Computed values

With HSE06 hybrid DFT, we obtain for Bi16TiSi11O47(O2) [P1] a formation energy of -2.00 eV/atom.
With the study of a defect (r2SCAN+rVV10, against HSE06's band edges), we obtain for S on Cl's site in Ag2HfI2Cl4 [P2/c] a defect's formation energy in mid-gap, under the growth that favours it of -0.27 eV.
With r2SCAN meta-GGA, we obtain for Li2BaSiS4(110) [I-42m] a surface energy of 0.53 J/m2.
Calculations on Mn2GaO6 [Pbcn] with r2SCAN meta-GGA yield a magnetic moment of 0.56 μB/atom.